[PBE0-D3(BJ)//ωB97X-D3(BJ)] the gas-phase dissociative ionization e⁻ + OiPr → iPr + O⁺ + 2 e⁻, parent molecule: isopropoxyl radical (remark: not checked against measurements): E_th (thermochemical, 0 K) = 17.72 eV
[r2SCAN-D4//ωB97X-D3(BJ)] electron-impact ion-pair formation from gas-phase CHF=CH giving C2HF⁺ and H⁻, parent molecule: 2-fluorovinyl radical (remark: not checked against measurements): E_th (thermochemical, 0 K) = 12.48 eV
[B2GP-PLYP-D3(BJ)//ωB97X-D3(BJ)] gas-phase dissociative electron attachment e⁻ + RhCp(CO)(NMe3) → RhCp(NMe3)⁻ + CO (remark: not checked against measurements; the double hybrid and the other functionals disagree; a ground state's spin is unsure; spin-contaminated; an electronic state is unsure): E_th (thermochemical, 0 K) = 3.13 eV
[B2GP-PLYP-D3(BJ)//ωB97X-D3(BJ)] gas-phase dissociative ionization e⁻ + MoOCl(OiPr) → MoO(OiPr) + Cl⁺ + 2 e⁻ (remark: not checked against measurements): E_th (thermochemical, 0 K) = 17.27 eV
[ωB97M-V//ωB97X-D3(BJ)] dissociative electron ionisation of an isolated (CF3)2C=CH2 molecule into H⁺, neutral (CF3)2CCH and 2 outgoing electrons, parent molecule: hexafluoroisobutene: E_th (thermochemical, 0 K) = 18.33 eV
[r2SCAN-D4//ωB97X-D3(BJ)] the gas-phase dissociative ionization e⁻ + SbEtCl2 → SbCl2 + C2H5⁺ + 2 e⁻ (remark: not checked against measurements): E_th (thermochemical, 0 K) = 10.45 eV
[PBE0-D3(BJ)//ωB97X-D3(BJ)] gas-phase dissociative ionization e⁻ + MoOCl(OMe) → MoO(OMe) + Cl⁺ + 2 e⁻ (remark: not checked against measurements): E_th (thermochemical, 0 K) = 17.26 eV
[CCSD(T)//ωB97X-D3(BJ)] gas-phase dissociative ionization e⁻ + ZnMeBr → ZnBr⁺ + CH3 + 2 e⁻ (remark: not checked against measurements): E_th (thermochemical, 0 K) = 11.88 eV
[PBE0-D3(BJ)//ωB97X-D3(BJ)] gas-phase ion-pair formation e⁻ + SnHMe2 → SnHMe⁺ (rearranged) + CH3⁻ + e⁻ (remark: not checked against measurements): E_th (thermochemical, 0 K) = 8.97 eV
[B2GP-PLYP-D3(BJ)//ωB97X-D3(BJ)] CH2OH⁻ + C2F5 fragmentation channel in DEA to gaseous C2F5CH2OH, parent molecule: 2,2,3,3,3-pentafluoro-1-propanol (remark: not checked against measurements): E_th (thermochemical, 0 K) = 4.14 eV
[ωB97M-V//ωB97X-D3(BJ)] reaction GaH3(CO)(g) + e⁻ → GaH3(g) + CO⁺(g) + 2e⁻ (remark: not checked against measurements): E_th (thermochemical, 0 K) = 14.49 eV
[CCSD(T)//ωB97X-D3(BJ)] dissociative electron capture by gaseous NbCl2 to give NbCl⁻ and atomic chlorine (remark: not checked against measurements; a ground state's spin is unsure): E_th (thermochemical, 0 K) = 4.05 eV
[ωB97M-V//ωB97X-D3(BJ)] gas-phase dissociative ionization e⁻ + Mo(cod)(CO)4 → Mo(cod)(CO)3⁺ + CO + 2 e⁻, cod: 1,5-cyclooctadiene (remark: not checked against measurements; far from the other functionals): E_th (thermochemical, 0 K) = 8.10 eV
[r2SCAN-D4//ωB97X-D3(BJ)] the gas-phase dissociative ionization e⁻ + CoI(CO) → Co(CO)⁺ + I + 2 e⁻ (remark: not checked against measurements): E_th (thermochemical, 0 K) = 10.74 eV
[PBE0-D3(BJ)//ωB97X-D3(BJ)] dissociative electron attachment to gas-phase MoCl5 yielding Cl⁻ and MoCl4 (remark: not checked against measurements): E_th (thermochemical, 0 K) = -1.67 eV
[ωB97M-V//ωB97X-D3(BJ)] reaction Co(CO)(NO)(N2)(g) + e⁻ → Co(CO)(N2)(g) + NO⁺(g) + 2e⁻ (remark: not checked against measurements; the double hybrid and the other functionals disagree; spin-contaminated): E_th (thermochemical, 0 K) = 10.80 eV
[CCSD(T)//ωB97X-D3(BJ)] the gas-phase dissociative electron attachment e⁻ + SrBr → Sr + Br⁻ (remark: not checked against measurements): E_th (thermochemical, 0 K) = 0.29 eV
[ωB97M-V//ωB97X-D3(BJ)] gas-phase ion-pair formation e⁻ + AlMeCl → AlCl⁺ + CH3⁻ + e⁻ (remark: not checked against measurements): E_th (thermochemical, 0 K) = 10.56 eV
[CCSD(T)//ωB97X-D3(BJ)] gas-phase ion-pair formation e⁻ + Hf(MeCp) → Hf⁺ + MeCp⁻ + e⁻ (remark: not checked against measurements; spin-contaminated; an atom's spin-orbit lowering may be too small): E_th (thermochemical, 0 K) = 9.12 eV
[ωB97M-V//ωB97X-D3(BJ)] gas-phase ion-pair formation e⁻ + n-C4H10 → nBu⁺ (rearranged) + H⁻ + e⁻, parent molecule: butane (remark: not checked against measurements): E_th (thermochemical, 0 K) = 10.46 eV
[PBE0-D3(BJ)//ωB97X-D3(BJ)] dissociative electron capture by gaseous SiHCl3 to give SiCl3⁻ and atomic hydrogen (remark: not checked against measurements): E_th (thermochemical, 0 K) = 0.89 eV
[B2GP-PLYP-D3(BJ)//ωB97X-D3(BJ)] gas-phase dissociative electron attachment e⁻ + ZrCl3(NMe2) → ZrCl2(NMe2)⁻ + Cl (remark: not checked against measurements): E_th (thermochemical, 0 K) = 4.26 eV
[PBE0-D3(BJ)//ωB97X-D3(BJ)] the gas-phase dissociative electron attachment e⁻ + YCl2 → YCl + Cl⁻ (remark: not checked against measurements): E_th (thermochemical, 0 K) = 1.58 eV
[CCSD(T)//ωB97X-D3(BJ)] gas-phase DEA channel SiF(NH2)3 + e⁻ → SiF(NH2)2⁻ + NH2 (remark: not checked against measurements): E_th (thermochemical, 0 K) = 3.77 eV
[PBE0-D3(BJ)//ωB97X-D3(BJ)] the gas-phase dissociative ionization e⁻ + Nb(NH2)5 → Nb(NH2)4 + NH2⁺ + 2 e⁻ (remark: not checked against measurements): E_th (thermochemical, 0 K) = 13.75 eV
[B2GP-PLYP-D3(BJ)//ωB97X-D3(BJ)] gas-phase dissociative ionization e⁻ + AlH3(NCMe) → AlH3 + MeCN⁺ + 2 e⁻, NCMe: acetonitrile (remark: not checked against measurements): E_th (thermochemical, 0 K) = 12.94 eV
[PBE0-D3(BJ)//ωB97X-D3(BJ)] gas-phase electron-impact dissociative ionization e + TaF2Cl3 → TaFCl3⁺ + F + 2e (remark: not checked against measurements): E_th (thermochemical, 0 K) = 12.67 eV
[CCSD(T)//ωB97X-D3(BJ)] gas-phase ion-pair formation e⁻ + InH3(NCMe) → InH2(NCMe)⁺ + H⁻ + e⁻, NCMe: acetonitrile (remark: not checked against measurements): E_th (thermochemical, 0 K) = 7.79 eV
[B2GP-PLYP-D3(BJ)//ωB97X-D3(BJ)] NH2⁻ + GaH(NH2) fragmentation channel in DEA to gaseous GaH(NH2)2 (remark: not checked against measurements): E_th (thermochemical, 0 K) = 3.23 eV
[r2SCAN-D4//ωB97X-D3(BJ)] the gas-phase dissociative electron attachment e⁻ + WCl5(SH) → WCl4(SH) + Cl⁻ (remark: not checked against measurements): E_th (thermochemical, 0 K) = -1.50 eV
[ωB97M-V//ωB97X-D3(BJ)] the gas-phase dissociative electron attachment e⁻ + TaCl5(PMe3) → TaCl5⁻ + PMe3 (remark: not checked against measurements; far from the other functionals): E_th (thermochemical, 0 K) = -1.32 eV
[r2SCAN-D4//ωB97X-D3(BJ)] polar dissociation of an isolated CoI(CO)3 molecule to CoI(CO)2⁻ and CO⁺ by electron impact (remark: not checked against measurements; a ground state's spin is unsure): E_th (thermochemical, 0 K) = 12.83 eV